Simulation summary

[DFT-PBEsol] Ni₂AsBr (space group P6̄m2): density = 7.172 g/cc, average nearest-neighbor distance ⟨dNN⟩ = 2.447 Å, lattice constant a = 3.548 Å, lattice parameter c = 5.783 Å, mean As-site bond distance (CN = 6) = 2.380 Å